DFT results

- Hg3Zn5S7Se [P3m1]: HSE06 hybrid DFT theoretical energy gap 1.39 eV
- BaAgPO4 [P-421m]: HSE06 hybrid DFT 50th-percentile optical transition energy 12.64 eV, energy difference ΔE with respect to the I-4 ordered configuration 62.93 meV/atom
- Mo4Ru3Ni3 [No. 156]: DFT-LDA theoretical energy gap 0.00 eV
- CuAl3In2Se8 [P-4]: HLE16 lowest photon energy hν with α ≥ 10 μm⁻¹ 2.988 eV, spectral reflectance at 589 nm 20.02 %, real part of the complex refractive index at 589 nm 2.609, extinction coefficient κ (λ = 589 nm) 0.153, real part of the complex refractive index at 193 nm 2.416, extinction coefficient κ (λ = 193 nm) 1.431
- CuAl8 [No. 139]: EAM (force field) (remark: without LO-TO splitting) highest-frequency Γ mode without LO–TO splitting 269 1/cm
- Li3Dy [Fm-3m]: DFT-LDA total magnetic moment per atom 1.20 μB/atom
- Rb4KNaSb2 [P-6m2]: PET-OMAD-S (machine-learned potential) (remark: without LO-TO splitting) highest-frequency Γ mode without LO–TO splitting 141 1/cm
- NbMoAgAl5 [No. 25]: PET-OMAD-S (machine-learned potential) lowest optical phonon frequency at Γ (imaginary shown as negative) 102.4 1/cm
- Hg4Cd3Se2Te5 [No. 160]: PET-OMAD-S (machine-learned potential) average volume per atom 32.7 Å³/atom
- NaHCl2 [No. 58]: GGA-PBEsol CBM effective mass 0.42 m_0
- MoZrSe3Te [Pm]: HSE06 hybrid DFT density of states within about 0.2 eV of the Fermi energy 0.366 states/eV per atom
- Ta6Mo [No. 139]: OFR2 average volume per atom 17.4 Å³/atom